Calculated properties

| formula | symmetry | system | method | remark | computed band-gap energy [eV] | measured |
|---|---|---|---|---|---|---|
| orthorhombic La₄PtO₈ | Cmmm, #65 | at a pressure of 1.5 GPa | HSE06 hybrid DFT | - | 3.3 | - |
| rhombohedral Ti₃VMoN₅ | R3m, #160 | - | HSEsol | - | 0.0 | - |
| triclinic RhCoNi₂Pt₂ | P1, #1 | in the RhCoNi₂Ag₂ lattice | HISS | - | 0.0 | - |
| orthorhombic TiNiCu₄Al₂ | Pmmm, #47 | -2% (010) biaxial strain | r2SCAN meta-GGA | - | 0.0 | - |
| trigonal CoPt | P3̄m1, #164 | (0001)-plane biaxial strain: +1%, cell clamped out of plane | PBEsol+DMFT | - | 0.0 | unstrained CoPt (phase not stated): band gap = 0 eV (metallic, no gap) |
| triclinic Mg₄SeSTe₂ | P1, #1 | - | GW (G0W0 from HSE06) | - | 3.5 | - |
| tetragonal Zr₅Mn₃ | P4/mmm, #123 | - | r2SCAN meta-GGA | - | 0.0 | - |
| trigonal CsSnBiBr₆ | P3̄1m, #162 | - | DFT (PBEsol) | doubtful: the gap is so narrow that the bands may be crossed or inverted | 0.1 | - |